Q: What does r²SCAN + Landauer transport give for interstitial H at the Σ3 (112)[1-10] symmetric tilt grain boundary in fluorite CoSi2 (0.96 solute atoms per nm²) (remark: this method missed its lab check on pure metals' clean boundaries; may not be converged)?
A: The specific resistance added to the clean boundary's is -0.1 fΩ m², the specific resistance is 1.61 fΩ m², the mean electron reflection probability is 56.6 % and the Landauer conductance per area is 0.3522 ×10¹⁵ S/m².

Q: What does DD-RSH-CAM give for an interstitial Cr atom (Cr_i) in 2H-WSe2 (remark: a lower state may be missing; a charge may not be stable; this method missed its lab check)?
A: The highest stable charge is 2 e.

Task: estimate the optB88-vdW//rev-vdW-DF2 result for acac adsorbed on Al-terminated θ-CuAl2(001) precovered with 10.9 O per nm² (1.83 nm² cell, acac: acetylacetonate) (remark: the same calculation in rev-vdW-DF2 missed its lab check on clean surfaces; the surface itself rearranges; the layer rearranges into a higher form than its reference, and a lower one may exist; an adsorbed state may be short-lived; the layer has a lower arrangement that the search missed).
Answer: formation energy (against CH4(g), H2O(g) and H2(g)) 1.75 eV

Task: estimate the r2SCAN result for a Si substitutional on Zr (SiZr) in monoclinic ZrO2 (net spin 1 μB at charge +1 and 0 μB at charge 0, in a metastable form at charge +1) (remark: the host also self-traps holes; such energies were too low in their lab check).
Answer: vertical photoionization energy (hole release from charge +1) 1.33 eV

Task: estimate the DLPNO-CCSD(T)/CBS//B3LYP-D4 plus ωB97M-V/SMD solvation result for the aqueous cleavage of the Si-H bond of Si(SiH3)(PH2)(OH)-H (a cluster model of silicon with phosphorus) by OH⁻ (3 further explicit waters, etchant at 1 mol/L, associative path) (remark: this method missed its lab check).
Answer: Gibbs energy barrier at 25 °C (largest rise from the reactants or any minimum reached first) 65.2 kJ/mol and log10 of the Eyring rate per bond in s⁻¹ (25 °C, 1 mol/L of etchant) 1.4

Task: estimate the HSE06 on r²SCAN geometries result for the antiphase boundary on (110) in GaAs (F-43m) (after sliding sideways from the ideal structure, with 2×10²⁰ free holes per cm³) (remark: not checked against measurements; the cell has little or no gap).
Answer: fault energy 473 mJ/m²

Q: What does LC-ωPBE-D3(BJ)/SMD//B3LYP-D4 with no outer waters give for the formation of [VO(C6H7O7)(OH)(H2O)]⁺ from [VO2(H2O)4]⁺ and C6H8O7 in water with loss of 3 H2O (ligand, in any protonation state: citrate) (remark: not checked against measurements, and ωB97M-V/SMD's mean absolute error on binding constants is 8.1 log units)?
A: The log10 of the equilibrium constant at 25 °C is 4.6.

Q: What does r²SCAN+rVV10 give for anatase TiO2 with 1 Zn for Ti and 2 Sb for Ti in 8 formula units (lowest arrangement found, stress-free, space group P2, the ideal anatase cell's axes a ≤ b) (remark: not checked against measurements)?
A: The lattice constant a is 3.817 Å, the lattice constant b is 3.817 Å, the lattice constant c is 9.790 Å and the volume per formula unit is 35.66 Å³.